DFT results

We ran ωB97M-V/SMD//B3LYP-D4 on the third stable intermediate on the aqueous HF pathway for Si-O bond breaking in SiF3-OSiH3 as a cluster model of SiO2 (6 further explicit waters, etchant at 1 mol/L, associative path; at this point: adduct) and found that its Si-O Wiberg bond order (bond to the leaving group) is 0.41, its intrinsic atomic orbital charge on the central Si is 1.99 e and its intrinsic atomic orbital charge on the leaving O is -0.85 e. When the second transition state in the aqueous cleavage of the Si-O bond of Si(OH)-O at a bridgehead of the cage Si(OSiH2O)3SiH (a cluster model of SiO2) by water (helped by H3PO4) (3 further explicit waters, etchant at 1 mol/L, associative path; at this point: Si-O breaks and H transfer) is calculated with ωB97M-V/SMD//B3LYP-D4, the Si-O Wiberg bond order (bond to the leaving group) is 0.40, the intrinsic atomic orbital charge on the central Si is 1.86 e and the intrinsic atomic orbital charge on the leaving O is -0.90 e. When the second intermediate in the aqueous cleavage of the Si-O bond of Si(OSiH3)(OH)2-OSiH3 (a cluster model of SiO2) by H3PO4 (6 further explicit waters, etchant at 1 mol/L, associative path; at this point: adduct) is calculated with ωB97M-V/SMD//B3LYP-D4, the Si-O Wiberg bond order (bond to the leaving group) is 0.37, the intrinsic atomic orbital charge on the central Si is 1.87 e and the intrinsic atomic orbital charge on the leaving O is -0.83 e. We ran ωB97M-V/SMD//B3LYP-D4 on the intermediate in the aqueous cleavage of the Si-O bond of Si(NH2)(OH)2-OSiH3 (a cluster model of silicon oxynitride) by water (helped by NH3) (3 further explicit waters, etchant at 1 mol/L, associative path; at this point: adduct) and found that its Si-O Wiberg bond order (bond to the leaving group) is 0.54, its intrinsic atomic orbital charge on the central Si is 1.82 e and its intrinsic atomic orbital charge on the leaving O is -1.01 e. We ran ωB97M-V/SMD//B3LYP-D4 on the transition state in the aqueous cleavage of the Si-O bond of Si(CH3)2(OH)-OSiH3 (a cluster model of a low-k organosilicate) by H3PO4 with H3O⁺ (3 further explicit waters, etchant at 1 mol/L, its parts already together, direct path with no adduct; at this point: Si-O forms, Si-O breaks and 2 H transfers) and found that its Si-O Wiberg bond order (bond to the leaving group) is 0.42, its intrinsic atomic orbital charge on the central Si is 1.64 e, its intrinsic atomic orbital charge on the leaving O is -0.92 e and its Si-O Wiberg bond order (forming bond) is 0.38. When the first transition state in the aqueous cleavage of the Si-O bond of Si(OH)2F-OSi(OH)3 (a cluster model of SiO2) by HF (6 further explicit waters, etchant at 1 mol/L, associative path; at this point: Si-F forms) is calculated with ωB97M-V/SMD//B3LYP-D4, the Si-O Wiberg bond order (bond to the leaving group) is 0.70, the intrinsic atomic orbital charge on the central Si is 1.97 e, the intrinsic atomic orbital charge on the leaving O is -1.02 e and the Si-F Wiberg bond order (forming bond) is 0.20. When the first transition state in the aqueous cleavage of the Si-O bond of Si(OSiH3)F2-OSiH3 (a cluster model of SiO2) by H3PO4 (6 further explicit waters, etchant at 1 mol/L, associative path; at this point: Si-O forms and 2 H transfers) is calculated with ωB97M-V/SMD//B3LYP-D4, the Si-O Wiberg bond order (bond to the leaving group) is 0.71, the intrinsic atomic orbital charge on the central Si is 2.00 e, the intrinsic atomic orbital charge on the leaving O is -1.01 e and the Si-O Wiberg bond order (forming bond) is 0.21. When the first intermediate in the aqueous cleavage of the Si-O bond of SiF3-OSiH3 (a cluster model of SiO2) by HF2⁻ (6 further explicit waters, etchant at 1 mol/L, associative path; at this point: adduct) is calculated with ωB97M-V/SMD//B3LYP-D4, the Si-O Wiberg bond order (bond to the leaving group) is 0.71, the intrinsic atomic orbital charge on the central Si is 2.04 e and the intrinsic atomic orbital charge on the leaving O is -1.02 e. We ran ωB97M-V/SMD//B3LYP-D4 on the third transition state in the aqueous cleavage of the Si-O bond of SiF3-OHf(OH)3 (a cluster model of a silicate of Hf) by OH⁻ (3 further explicit waters, etchant at 1 mol/L, associative path; at this point: Si-O forms and H transfer) and found that its Si-O Wiberg bond order (bond to the leaving group) is 0.55, its intrinsic atomic orbital charge on the central Si is 2.00 e, its intrinsic atomic orbital charge on the leaving O is -0.84 e and its Si-O Wiberg bond order (forming bond) is 0.05. We ran ωB97M-V/SMD//B3LYP-D4 on the second transition state in the aqueous cleavage of the Si-O bond of SiF3-OSn(OH)3 (a cluster model of a silicate of Sn) by water (helped by H3PO4) (3 further explicit waters, etchant at 1 mol/L, associative path; at this point: H transfer) and found that its Si-O Wiberg bond order (bond to the leaving group) is 0.78, its intrinsic atomic orbital charge on the central Si is 1.99 e and its intrinsic atomic orbital charge on the leaving O is -1.04 e. We ran ωB97M-V/SMD//B3LYP-D4 on intermediate 2 of the Si(OSiH3)F2-OSiH3 + HF2⁻ reaction in water (Si–O scission, cluster model of SiO2) (2 further explicit waters, etchant at 1 mol/L, associative path; at this point: adduct) and found that its Si-O Wiberg bond order (bond to the leaving group) is 0.51, its intrinsic atomic orbital charge on the central Si is 1.94 e and its intrinsic atomic orbital charge on the leaving O is -0.99 e. We ran ωB97M-V/SMD//B3LYP-D4 on the intermediate in the aqueous cleavage of the Si-O bond of Si(CH3)2(OH)-OSiH3 (a cluster model of a low-k organosilicate) by HF2⁻ with NH4⁺ (3 further explicit waters, etchant at 1 mol/L, its parts already together, associative path; at this point: adduct) and found that its Si-O Wiberg bond order (bond to the leaving group) is 0.48, its intrinsic atomic orbital charge on the central Si is 1.69 e, its intrinsic atomic orbital charge on the leaving O is -1.01 e and its Si-F Wiberg bond order (new bond) is 0.39. We ran ωB97M-V/SMD//B3LYP-D4 on the first transition state in the aqueous cleavage of the Si-O bond of Si(OH)3-OH by OH⁻ (4 further explicit waters, etchant at 1 mol/L, associative path; at this point: Si-O forms) and found that its Si-O Wiberg bond order (bond to the leaving group) is 0.71, its intrinsic atomic orbital charge on the central Si is 1.89 e, its intrinsic atomic orbital charge on the leaving O is -0.93 e and its Si-O Wiberg bond order (forming bond) is 0.22. We ran ωB97M-V/SMD//B3LYP-D4 on the fourth transition state (TS4) of H2F3⁻ attack on the Si-O bond of the SiO2 model cluster Si(OH)F2-OSi(OH)3 in water (3 further explicit waters, etchant at 1 mol/L, associative path; at this point: H transfer) and found that its Si-O Wiberg bond order (bond to the leaving group) is 0.42, its intrinsic atomic orbital charge on the central Si is 1.99 e and its intrinsic atomic orbital charge on the leaving O is -0.90 e. We ran ωB97M-V/SMD//B3LYP-D4 on the SiO2 model cluster Si(OH)F2-OSiH3 at the third transition state of its silicon–oxygen bond cleavage by H3PO4 in aqueous medium (no further explicit waters, etchant at 1 mol/L, associative path; at this point: Si-O breaks) and found that its Si-O Wiberg bond order (bond to the leaving group) is 0.25, its intrinsic atomic orbital charge on the central Si is 2.02 e and its intrinsic atomic orbital charge on the leaving O is -0.86 e. When the first transition state in the aqueous cleavage of the Si-O bond of Si(OH)3-OH by HF (6 further explicit waters, etchant at 1 mol/L, associative path; at this point: Si-F forms) is calculated with ωB97M-V/SMD//B3LYP-D4, the Si-O Wiberg bond order (bond to the leaving group) is 0.71, the intrinsic atomic orbital charge on the central Si is 1.92 e, the intrinsic atomic orbital charge on the leaving O is -0.88 e and the Si-F Wiberg bond order (forming bond) is 0.18. We ran ωB97M-V/SMD//B3LYP-D4 on the second intermediate in the aqueous cleavage of the Si-O bond of Si(NH2)3-OSiH3 (a cluster model of silicon oxynitride) by HF2⁻ with NH4⁺ (3 further explicit waters, etchant at 1 mol/L, its parts already together, associative path; at this point: adduct) and found that its Si-O Wiberg bond order (bond to the leaving group) is 0.70, its intrinsic atomic orbital charge on the central Si is 1.83 e, its intrinsic atomic orbital charge on the leaving O is -1.01 e and its Si-F Wiberg bond order (new bond) is 0.50. When TS1 for Si-O bond breaking between SiF3 and OSiH3 in a SiO2 cluster model, by aqueous H2O2 with its O-O bond kept (3 further explicit waters, etchant at 1 mol/L, associative path; at this point: Si-O forms) is calculated with ωB97M-V/SMD//B3LYP-D4, the Si-O Wiberg bond order (bond to the leaving group) is 0.77, the intrinsic atomic orbital charge on the central Si is 2.07 e, the intrinsic atomic orbital charge on the leaving O is -1.02 e and the Si-O Wiberg bond order (forming bond) is 0.23. We ran ωB97M-V/SMD//B3LYP-D4 on the third transition state in the aqueous cleavage of the Si-O bond of SiF3-OSn(OH)3 (a cluster model of a silicate of Sn) by water (3 further explicit waters, in pure water, associative path; at this point: 2 H transfers) and found that its Si-O Wiberg bond order (bond to the leaving group) is 0.67, its intrinsic atomic orbital charge on the central Si is 2.00 e and its intrinsic atomic orbital charge on the leaving O is -0.95 e. We ran ωB97M-V/SMD//B3LYP-D4 on the second transition state in the aqueous cleavage of the Si-O bond of SiF3-OH by H3PO4 (3 further explicit waters, etchant at 1 mol/L, associative path; at this point: H transfer) and found that its Si-O Wiberg bond order (bond to the leaving group) is 0.52, its intrinsic atomic orbital charge on the central Si is 2.04 e and its intrinsic atomic orbital charge on the leaving O is -0.79 e. When the TS1 structure for attack of H3PO4 on Si(OH)2F-OSiH3 (a molecular model of SiO2) leading to Si–O cleavage in water (1 further explicit water, etchant at 1 mol/L, associative path; at this point: Si-O forms) is calculated with ωB97M-V/SMD//B3LYP-D4, the Si-O Wiberg bond order (bond to the leaving group) is 0.71, the intrinsic atomic orbital charge on the central Si is 1.95 e, the intrinsic atomic orbital charge on the leaving O is -1.02 e and the Si-O Wiberg bond order (forming bond) is 0.28. We ran ωB97M-V/SMD//B3LYP-D4 on the first transition state in the aqueous cleavage of the Si-O bond of Si(OH)3-OSi(NH2)3 (a cluster model of silicon oxynitride) by H3PO4 (3 further explicit waters, etchant at 1 mol/L, associative path; at this point: Si-O forms) and found that its Si-O Wiberg bond order (bond to the leaving group) is 0.68, its intrinsic atomic orbital charge on the central Si is 1.90 e, its intrinsic atomic orbital charge on the leaving O is -1.00 e and its Si-O Wiberg bond order (forming bond) is 0.23. We ran ωB97M-V/SMD//B3LYP-D4 on the first transition state in the aqueous cleavage of the Si-O bond of Si(OH)2F-OH by acid hydrolysis with H3O⁺ (3 further explicit waters, etchant at 1 mol/L, associative path; at this point: Si-O forms) and found that its Si-O Wiberg bond order (bond to the leaving group) is 0.72, its intrinsic atomic orbital charge on the central Si is 1.97 e, its intrinsic atomic orbital charge on the leaving O is -0.88 e and its Si-O Wiberg bond order (forming bond) is 0.21. When the fourth intermediate in the aqueous cleavage of the Si-O bond of SiF3-OGa(OH)2(H2O) (a cluster model of a silicate of Ga) by H3PO4 (3 further explicit waters, etchant at 1 mol/L, associative path; at this point: adduct) is calculated with ωB97M-V/SMD//B3LYP-D4, the Si-O Wiberg bond order (bond to the leaving group) is 0.46, the intrinsic atomic orbital charge on the central Si is 1.94 e and the intrinsic atomic orbital charge on the leaving O is -0.81 e.